DFT results

We ran HSE06 on the point defect Br_{Se} (4-fold site) in orthorhombic barium scandium copper selenide BaScCuSe3 (Cmcm, No. 63) (1 out of 18) and found that its substitutional energy is 1.12 eV. When a freestanding sheet of rhombohedral P1 Si1 (R3m, No. 160) (layer number N = 1) is calculated with r²SCAN, the electron affinity (EA) is 4.47 eV. When monoclinic Br2 Cd1 F1 K1 (P21/m, No. 11) is calculated with PBEsol+D3 (remark: doubtful), the direction-averaged hole mass mh (harmonic mean) is 1.072 mₑ. We ran optB88-vdW on a (001)-oriented surface of orthorhombic niobium molybdenum silicide Nb2Mo3Si10 (Fmmm, No. 69) (slab thickness = 11.4 Å) and found that its E_vac − EF is 3.73 eV. When Zr2ZnIn (Pmmm) is calculated with vdW-DF2, the calculated energy band gap is 0.00 eV. When a (11-20)-oriented surface of hexagonal intermetallic NbPtCu (P-6m2, No. 187) (slab thickness = 8.6 Å) is calculated with LDA, the E_vac − EF is 4.72 eV. When a freestanding sheet of monoclinic As1 Co1 O4 (C2/m, No. 12) (layer number N = 1) is calculated with r2SCAN+D3(BJ) (remark: doubtful), the direction-averaged hole mass mh (harmonic mean) is 4.734 mₑ. We ran r2SCAN+rVV10 on monoclinic lithium manganese fluoride Li2MnF5 (C2/c, No. 15) and found that its calculated widest band gap in the vicinity of the Fermi level is 1.700 eV and its calculated HOMO-LUMO energy gap ΔEHL is 1.700 eV. When a (11-20)-oriented surface of rhombohedral nickel copper fluoride NiCuF6 (R-3, No. 148) (slab thickness = 12.2 Å) is calculated with r2SCAN+rVV10, the maximum spin magnetic moment on a single atom is 2.079 μB. We ran SG4 on monoclinic francium lead antimonide FrPbSb (C2/m, No. 12) and found that its DOS within ~0.2 eV of EF is 0.188 states/eV per atom. When the point defect F_{i}^{0} in monoclinic B1 Na3 S3 (C2/c, No. 15) (vs. pure elements, 28 atoms/cell) is calculated with SevenNet-l3i5 (machine-learned potential), the formation energy is -2.53 eV. We ran PET-MAD-S 1.6 (machine-learned potential) on tetragonal intermetallic Ti5AuIn4 (P4/mmm, No. 123) (remark: without LO-TO splitting) and found that its highest phonon wavenumber at q = 0 (without LO–TO splitting) is 231 cm^-1.